Q: What does r2SCAN meta-GGA give for CoAl2 (Fd-3m)?
A: The calculated bandgap energy is 0.0 eV.